Simulation summary

gaseous Ti(NMe2)(OH)⁺ (doublet, cation of: (dimethylamido)(hydroxo)titanium) was studied in ωB97X-D3(BJ), where its Ti Hirshfeld charge equals 0.93 e, its Hirshfeld charge on the NMe2 ligand equals 0.18 e, its Hirshfeld (stockholder) charge of coordinated OH equals -0.11 e, its Hirshfeld spin on Ti equals 1.02, its Hirshfeld ρ_spin(NMe₂) equals -0.02 and its unpaired spin population on the hydroxyl ligand from Hirshfeld analysis equals 0.01. The reaction H(surface) + 1/2 I2(g) → I(surface) + 1/2 H2(g) on Si(100)-(2×1), with one H on each dimer atom, after replacing 0.8 H per nm² by I (1.18 nm² cell) was studied in r2SCAN+rVV10 (remark: this method missed its lab check on metals), where its cumulative average reaction energy up to this coverage, starting from zero equals -1.01 eV. Within rev-vdW-DF2, the reaction AlI3* + CuCl* → AlClI3* + Cu* on Al-terminated θ-CuAl2(001) (remark: further bonds break past the saddle) is found to have a length of the breaking Cu-Cl bond in the transition state of 2.98 Å, a r(Al···Cl) of the newly forming bond in the transition structure of 2.68 Å, a rigid-slab imaginary frequency at the first-order saddle point, given as a positive number of 64 cm^-1, a net QTAIM charge on the adsorbate in the transition state of -2.08 e and a ZPE difference between transition state and initial state of -0.01 eV. Within r2SCAN-D4//ωB97X-D3(BJ), the gas-phase dissociative ionization e⁻ + SiH2(OMe2) → SiH2⁺ + Me2O + 2 e⁻ (remark: not checked against measurements) is found to have a thermochemical threshold Eth(0 K) of 9.78 eV. Ir3Si in I4/mcm (cell and coordinates from the r²SCAN meta-GGA) was studied in r²SCAN, where its average Fermi velocity equals 2.61 ×10⁵ m/s. Within RPBE//rev-vdW-DF2, the surface reaction RuOF4(ads) + BH2(ads) → RuOF3(ads) + BH2F(ads) on Ru(0001) (remark: this method puts whole depositions too far uphill; a bond is so stretched that an adsorbate may be little more than its pieces) is found to have a ΔEr (each adsorbed species calculated separately) of -1.66 eV. Within transition-state theory on rev-vdW-DF2//r2SCAN+rVV10, the reaction O-H* + PH2(tBu) → O-PH(tBu)* + H2 (PH2(tBu) = (tert-butyl)phosphine) on amorphous Al2O3 with 7.2×10¹⁴ OH/cm² (surface cell area 1.11 nm², p = 10 Pa) (remark: this method missed its lab check on sticking probabilities; a lower path may exist; one patch of a glass that a learned potential made; the slab has a lower form; with estimated vibrations) is found to have a log10 of the net rate per site in s⁻¹ at 150 °C, for this reaction in the absence of competing ones of -19.8, a log10 of the net rate per site in s⁻¹ at 250 °C, for this reaction in the absence of competing ones of -16.3, a log10 of the net rate per site in s⁻¹ at 350 °C, for this reaction in the absence of competing ones of -13.9 and a log10 of the net rate per site in s⁻¹ at 450 °C, for this reaction in the absence of competing ones of -12.1. Within transition-state theory on HSE06-D3(BJ)//r2SCAN+rVV10, the reaction O-H* + Ru(tmm)(CO)3 → O-Ru(CO)3(tmm·H)* (Ru(tmm)(CO)3 = tricarbonyl(trimethylenemethane)ruthenium) on amorphous Ta2O5 with 4.7×10¹⁴ OH/cm² (surface cell area 1.27 nm², p = 10 Pa) (remark: r2SCAN+rVV10 missed its lab check on sticking probabilities; a lower path may exist; one patch of a glass that a learned potential made; the slab has a lower form) is found to have an Ea(from adsorbed state, 250 °C) in the Arrhenius rate law of 1.13 eV, a log k (base 10, k in s⁻¹) for the surface reaction from the adsorbed state at 250 °C of 2.0, a base-10 logarithm of the reverse rate coefficient in s⁻¹ at 250 °C of 4.2 and a log10 of the forward rate per site in s⁻¹ at 250 °C, ignoring the reverse reaction of -1.6.